Calculated properties

[HSE06 (partly with r2SCAN force constants) + T-matrix and Boltzmann transport] rock-salt MgO, lead-for-magnesium substitution, 1E20 defects/cc, defect charge +2, free-carrier scattering off (remark: the same calculation in r2SCAN missed its lab check on dopants that give free carriers; the defect's scattering is probably a little low): k_L (T = 300 K, boundary scattering length 20 nm) = 15.5 W/(m K), k_L (T = 300 K, boundary scattering length 100 nm) = 22.6 W/(m K), k_L (T = 300 K, boundary scattering length 1000 nm) = 28.2 W/(m K)
[HISS] Fe on Ga's site with added H near the interface of SiO2 on the polar faces of GaN, d = 3.2 Å into GaN, interface 1: Ga-polar GaN(0001)/SiO2 (remark: one site in one model; shallow levels aren't counted; its depth differs with its charge): q(E_F = E_VBM), GaN = 1 e, stable charge state for the Fermi level at the GaN conduction band minimum = -1 e
[harmonic transition-state theory on rev-vdW-DF2] Si3H8(ads) → SiH3SiH2SiH2(ads) + H(ads) on Si-terminated tetragonal MoSi2(112), PF3-precovered at 4.0 nm⁻², surface cell area 1.24 nm² (remark: this method missed its lab check on clean surfaces' barriers; the surface itself rearranges; the layer rearranges into a lower form than its reference; an adsorbed state may be short-lived; the layer has a lower arrangement that the search missed; counts from the reactant's rearranged layer; the top may be too high, as its layer is in a higher form than the reactant's; the search may have missed a lower arrangement of the layer): log10 k_fwd (s⁻¹) at 200 °C = 7.8, log10 k_fwd (s⁻¹) at 300 °C = 8.5, log10 k_fwd (s⁻¹) at 400 °C = 9.0
[rev-vdW-DF2] surface decomposition of Al(C2H5)F2* to Al(C2H5)F* + F* on the Al termination of NiAl(100) (remark: this method missed its lab check): barrier height from the adsorbed reactant to the transition state = 0.42 eV, E_a,app (from the gas-phase reactant) = -2.14 eV
[PBEsol on r2SCAN+rVV10 geometries] m-ZrO2 (001) slab in vacuum (P21/c, 6 cation layers), 2×1 cell, bare, 1 La_Zr + 1 H_i per 54 Å² cell, dopants in the outermost cation layer (remark: the same calculation in r2SCAN+rVV10 missed its lab check): segregation energy E_seg relative to the centre of the film (negative if favourable) = -1.971 eV per La
[rev-vdW-DF2] reaction 1/11 Mo5Si3(s) + MoI4(g) → 16/11 MoI2(s) + 3/11 SiI4(g) (remark: this method missed its lab check, putting depositions too far uphill): E_elec(products) − E_elec(reactants) = -2.13 eV, ΔG_rxn (200 °C, each gas at 1 bar) = -1.23 eV, ΔG_rxn (300 °C, each gas at 1 bar) = -1.05 eV, ΔG_rxn (400 °C, each gas at 1 bar) = -0.87 eV
[HSE06-D3(BJ)//r2SCAN+rVV10] H-covered Si(110) surface, apart from the reacting sites, reaction Si2H6(g) → SiH3* + SiH3* (dissociative adsorption) at two top atoms that face each other across a trough (bare Si and bare Si), 1.25 nm² surface cell (remark: r2SCAN+rVV10 missed its lab check on barriers; a barrierless path may exist): E_a from the adsorbed state = 0.46 eV, saddle-point energy relative to the separated reactants = 0.02 eV, reverse barrier height E_b,rev = 2.65 eV, overall energy barrier (largest rise from any state to a later one) = 0.46 eV
[PBEsol on HSE06 geometries] InGaZnO4 (indium gallium zinc oxide) (P2/m, #10), manganese-for-gallium substitution, Ga and Zn ordered in rows, charge -1, spin 5/2, about Cs symmetry, nucleus: Zn with 4 O at 1.93 to 2.01 Å, 3.33 Å from the atom with the most spin, mean of 2 alike: N↑ − N↓ in the atom's Voronoi cell = 0.008 electrons
[binary-encounter-Bethe (BEB) theory on G0W0 levels//ωB97X-D3(BJ)] gaseous Ru(cod), name: (1,5-cyclooctadiene)ruthenium (remark: not checked against measurements): electron collisional ionisation rate coefficient in a Maxwellian plasma with kT_e = 2 eV = 2.7e-15 m³/s, electron collisional ionisation rate coefficient in a Maxwellian plasma with kT_e = 3 eV = 1.4e-14 m³/s, electron collisional ionisation rate coefficient in a Maxwellian plasma with kT_e = 5 eV = 6.5e-14 m³/s, electron collisional ionisation rate coefficient in a Maxwellian plasma with kT_e = 10 eV = 2.7e-13 m³/s
[r2SCAN+rVV10] SiF4 adsorbed on bare Ti(0001), coverage 0.84 per nm², intact (remark: the slab's magnetism is unchecked; the slab's magnetism is probably much exaggerated; at best metastable, as a reacted form is lower in r2SCAN+rVV10; some Bader basins are ill defined): net atoms-in-molecules (Bader) charge on the adsorbate = -1.42 e
[DFT (r2SCAN)] amorphous ternary oxide containing indium and zinc in a mole ratio of 1 to 3, 10 O atoms (those within 4 Å of the defect) at an O vacancy holding one H (charge +1; as H on metal; the missing O was bonded to 1 In and 3 Zn; nearest metals Zn at 1.8 Å, In at 2.1 Å, Zn at 2.5 Å, Zn at 2.6 Å and Zn at 2.9 Å) (remark: not checked against measurements; a learned potential made the glass; without the cell's charged background, about 0.2 eV higher per unit of positive charge): average defect-induced change in the initial-state O 1s binding energy of the same atoms = 0.11 eV
[ωB97X-D3(BJ)] gaseous SbCl2(OSiMe3), name: dichloro(trimethylsiloxo)antimony: ZPE correction = 3.231 eV
[r2SCAN with HSE06 band edges] ordered Ga0.875Al0.125As (F-43m, #216), molybdenum-for-aluminum substitution, atomically ordered alloy (remark: a charge may not be stable): zero-phonon line energy E_ZPL for capture of a hole by the defect with charge 0 = 1.02 eV, Franck–Condon relaxation energy on hole trapping by the 0 charge state = 0.14 eV, avg. phonon energy (h⁺ capture at q = 0) = 22 meV, Huang–Rhys factor (lower bound) for hole capture in the 0 charge state = 6.2, classical nonradiative hole-trapping barrier (defect charge 0 before capture) = 1.41 eV, FWHM at room temperature of the luminescence from hole capture by a centre of charge 0 = 0.21 eV
[r2SCAN-D4/SMD//B3LYP-D4] the aqueous cleavage of the Ge-Ge bond of GeH(GeH3)(OH)-GeH3 (a cluster model of germanium) by NH2O⁻, 3 further explicit waters, etchant at 1 mol/L, associative path (remark: this method missed its lab check; ωB97M-V's barriers for Ge and SiGe are far above those from measured etch rates): Gibbs energy of activation at 25 °C taken as the largest increase from the reactants or any preceding minimum = 68.4 kJ/mol, log10 of the Eyring rate constant per bond (s⁻¹) at 25 °C and 1 M etchant = 0.8
[r2SCAN molecular dynamics] rearranged form of amorphous Si3N4 with NH2 and NH, then modified (added HF: 6.9 per nm²), recoil ejection of SiF2(NH2)(NH3) from the surface, kick along the outward normal to the group fragment of 1 Si, 2 F, 2 N and 5 H as a whole, which has 1 Si-N bond to the surface and whose Si lies 1.24 Å below the highest atom, 1.16 nm² cell at 0 K (remark: not checked against measurements; a learned potential made the glass): estimated residual outward kinetic energy of SiF2(NH2)2 after escape, for a recoil energy of 8.419 eV = 0.24 eV
[RPBE on r2SCAN geometries] RuTi intermetallic (Pm-3m, #221), indium diffusion by exchange with a vacancy, substitutional on the Ti site, paired with a Ti vacancy, chemical potentials limited by the elemental phases or spontaneous vacancy formation, competing compounds neglected (remark: the same calculation in r2SCAN missed its lab check; an upper bound; diffusion in real samples may be far faster): E_a for diffusion, equilibrium c_v, Ru-rich = 4.39 eV, E_a for diffusion, equilibrium c_v, Ti-rich = 5.87 eV
[TASK] oxygen-vacancy–nitrogen complex near the interface of an amorphous HfO2 film on amorphous InGaZn4O7, z = 1.8 Å into amorphous InGaZn4O7, with z = 0 at interface 1 (remark: one site in one model; the glass itself may hold the carrier; the defect moves or rebonds away from this site; includes a wider rearrangement of the stack; the same calculation in HSE06 missed its lab check): +5/+4 CTL referenced to the VBM of amorphous InGaZn4O7 = 0.32 eV, +4/+3 CTL referenced to the VBM of amorphous InGaZn4O7 = 0.92 eV
[r2SCAN+rVV10] wurtzite GaN co-doped with Mg (6.25% of cation sites) and W (2.08% of cation sites), zero external stress, single Ga44Mg3WN48 SQS cell, lowest-lying free (unconstrained) switching path found, 48-f.u. cell: volume per cation at the transition state = 23.45 Å3, c/a ratio at the transition state = 1.642, calculated band-gap energy (at the transition state) = 1.87 eV
[LAK on r2SCAN geometries] amorphous In-Ga oxide (In:Ga = 3:1), O atom (bonded to 3 In; 2.54 Å from the defect) at an O vacancy holding two H (charge +2; as one H on metal and a hydroxyl; the missing O was bonded to 3 In and 1 Ga; nearest metals Ga at 2.0 Å, In at 2.1 Å, In at 2.2 Å, In at 2.4 Å and In at 3.6 Å) (remark: such values missed their lab check; a learned potential made the glass): NQCC C_Q for ¹⁷O = 4.62 MHz
[HSE06 on r2SCAN geometries] amorphous ternary oxide containing gallium and zinc in a mole ratio of 1 to 1, H atom (of a hydroxyl; nearest O at 0.983 and 1.71 Å; its O has Ga at 1.86 Å (which has 5 O), Zn at 1.94 Å (4 O)) at interstitial H (charge -1; as a hydroxyl; nearest metals Zn at 2.4 Å, Ga at 2.5 Å, Ga at 2.6 Å, Zn at 2.7 Å and Ga at 3.0 Å) (remark: such values missed their lab check, which had only other elements; a learned potential made the glass; metals trap two of the electrons; includes a lasting rearrangement of the glass): electric quadrupole coupling constant C_Q of the ²H nucleus = 0.232 MHz, EFG asymmetry parameter η = 0.06
[hybrid DFT (HSE06)] C (Fd-3m), Ir on C's site, charge -1 (remark: from a small supercell, whose images affect the defect strongly): distance between Ir and its nearest C neighbour = 1.82 angstrom, 2nd to 4th shortest Ir–C interatomic distance = 1.86 angstrom
[r2SCAN+rVV10] α-cristobalite SiO2(101) with 4.9 single silanols per nm², etch step (*NH)(*O)2SiF + HCl(g) → (*NH)(*O)SiClF + *OH (HCl breaking the Si-O back bond; NH in place of one of the site's O neighbours), 1.63 nm² cell (remark: this method missed its lab check on barriers): E_a (from the adsorbed state) = 1.50 eV, relative TS energy (separated reactants = 0) = 1.14 eV, back-reaction barrier = 0.38 eV
[dielectric-dependent r2SCAN hybrid on r2SCAN geometries] ZnS (zinc sulfide) (F-43m, #216), P_S at the Zn core of the 30° Shockley partial dislocation, Burgers vector 1/6⟨112⟩, line along ⟨110⟩, glide plane (111), core structure: glide set, unreconstructed, one defect per 15.2 Å of line (remark: the same calculation in r2SCAN missed its lab check in Si; includes the potential of a charged line, which depends on the cell): binding energy to the dislocation in charge state -1 (positive = attractive) = 0.89 eV
[hybrid DFT (HSE06)] wurtzite AlN (P63mc, #186), complex of a sulfur-for-nitrogen substitution and a germanium-for-aluminum substitution, charge -1, spin 1/2, about Cs symmetry, nucleus: S with 3 Al at 2.18 to 2.20 Å and 1 Ge at 2.52 Å, part of the defect, 2.52 Å from the atom with the most spin (remark: the isotropic part lacks core polarization): isotropic hyperfine parameter a for ³³S = 88.8 MHz, uniaxial hyperfine constant (A∥ − a)/2 of sulfur-33 = 5.76 MHz
[DFT (r2SCAN)] amorphous In-Ga oxide (In:Ga = 1:5), Ga atom (bonded to 5 O at 1.87 to 2.18 Å), defect-free, quenched sample 4 (remark: such values missed their lab check; a learned potential made the glass): ⁷¹Ga NMR quadrupolar coupling parameter C_Q = -18.3 MHz, EFG asymmetry parameter η = 0.48
[HSE06 on r2SCAN geometries] amorphous Ga-Zn oxide (Ga:Zn = 1:2), H atom (neighbours Zn at 1.65 Å (which has 3 O), Zn at 1.71 Å (3 O); nearest O at 2.91 and 2.96 Å) at an O vacancy holding one H (charge 0; as H on metal; the missing O was bonded to 1 Ga and 2 Zn; nearest metals Zn at 1.7 Å, Ga at 1.9 Å, Zn at 2.3 Å, Zn at 3.2 Å and Zn at 3.4 Å) (remark: not checked against measurements; a learned potential made the glass; it may ionize in a larger cell; this form is never the stable one in HSE06): Fermi contact term of the ¹H hyperfine interaction = 148 MHz, smallest-magnitude principal value of the ¹H hyperfine tensor = 144 MHz, A_mid(¹H) (hyperfine principal value of intermediate magnitude) = 146 MHz, largest-magnitude principal value of the ¹H hyperfine tensor = 154 MHz
[DFT (r2SCAN)] amorphous In-Ga-Zn-O (In:Ga:Zn = 3:2:1), In atom (bonded to 5 O; to 6 O without the defect; 3.97 Å from the defect) at an O vacancy holding one H (charge +1; as H on metal; the missing O was bonded to 1 In, 1 Ga and 2 Zn; nearest metals In at 2.0 Å, Zn at 2.1 Å, Zn at 2.3 Å, Ga at 2.5 Å and In at 3.6 Å) (remark: not checked against measurements; a learned potential made the glass; includes a lasting rearrangement of the glass; without the cell's charged background, about 0.2 eV higher per unit of positive charge; with the core hole its sign may differ): initial-state In 1s binding energy relative to the average for indium in the defect-free film = 0.87 eV, initial-state contribution to the In 1s binding energy shift, referenced to the same atom with no defect present = 0.19 eV
[LDA on r2SCAN+rVV10 geometries] short-circuited ZrB2(0001)/Pca2_1-HfO2(001)/ZrB2(0001) heterostructure with each electrode terminated by its B plane, single-domain film of 8 cation layers, sharp interfaces, ZrB2 (AlB2 structure) strained to the film lattice, P relative to cubic fluorite (remark: the same calculation in HSE06 missed its lab check): Schottky barrier for electrons Φ_Bn (P toward the contact) = 3.02 eV, hole barrier Φ_h at the interface with positive bound polarization charge = 1.39 eV
[DFT (r2SCAN)] Cu at the Mo(110)/Si-terminated 3C-SiC(111) coincidence interface, lowest-energy site, one solute atom per 0.84 nm², 6:5 surface unit cell match, twist angle 19.5°, SiC strain 2.3% and 0.2% (remark: an idealized interface, with no sites tried inside the SiC): solute-to-nearest-Mo distance for the Cu solute = 2.50 angstrom, solute-to-nearest-Si distance for the Cu solute = 2.51 angstrom, solute-to-nearest-C distance for the Cu solute = 2.65 angstrom, Q_Bader(Cu solute) = -0.18 e, atomic magnetic moment of the Cu solute, Hirshfeld partitioning = 0.00 μB, Cu solute Voronoi volume = 16.7 Å3
[HSE06 on r2SCAN geometries] amorphous ternary oxide containing indium and gallium in a mole ratio of 1 to 2, Ga atom (bonded to 5 O; 3.92 Å from the defect) at an O vacancy (charge +2; the missing O was bonded to 1 In and 2 Ga; nearest metals Ga at 2.0 Å, Ga at 2.3 Å, In at 2.5 Å, Ga at 2.9 Å and Ga at 3.1 Å) (remark: such values missed their lab check; a learned potential made the glass): ⁷¹Ga NMR quadrupolar coupling parameter C_Q = 24.2 MHz
[ωB97X-D3(BJ)] gaseous NbF5(py)⁺, doublet, cation of: pentafluoro(pyridine)niobium: distance from the Nb centre to the nearest ligand F atom = 1.816 angstrom, maximum centre-to-ligand Nb–F distance = 1.870 angstrom, internuclear separation R(Nb–N) = 2.448 angstrom, F-Nb-F bond angle (min.) = 86 degrees, maximum F-Nb-F angle = 153 degrees, min ∠F-Nb-N = 76 degrees
[DD-r2SCAN] wurtzite GaN, complex of the beryllium interstitial and a lithium-for-gallium substitution, most stable geometry for each charge state (remark: not checked against measurements): lowest principal value of the elastic dipole tensor for q = +1, E_F = E_VBM (positive = expansive) = -1.0 eV, median eigenvalue of P_ij for q = +1 and E_F = E_v (positive = lattice expansion) = 1.4 eV, maximum principal elastic dipole, charge +1, E_F − E_VBM = 0 (positive for expansion) = 9.3 eV